{"compound": "Na₃CdOF₃", "space_group": "P4/mmm", "method": "r2SCAN+rVV10", "E_form [eV per atom]": -2.52}